Calculated properties

Zn at the (114)[1-10] Σ9 STGB of bcc Mo, 1.19 solute atoms per nm² by DFT-r2SCAN (remark: this method missed its lab check) -> lowest segregation energy E_seg,min with respect to the most stable solute site in bulk Mo (negative if bound) -0.73 eV